We ran r²SCAN+rVV10 on Ac2Br5Cl in Amm2 and found that its theoretical smallest valence-to-conduction band separation at the same k-point is 4.08 eV.
When K₂TlF₃ in I4/mmm is calculated with HSE, the theoretical smallest valence-to-conduction band separation at the same k-point is 4.01 eV.
We ran r²SCAN on ordered K₀.₅Na₀.₅N₃ in I422 and found that its theoretical smallest valence-to-conduction band separation at the same k-point is 4.39 eV.
We ran HSE on PbFCl-type BaIF and found that its theoretical smallest valence-to-conduction band separation at the same k-point is 5.06 eV, its density ρ is 5.27 g cm⁻³ and its formation energy with respect to competing phases is -40 meV/atom. As measured, BaIF (P4/nmm) has a density of 5.45 g/cm³ (Eu-doped).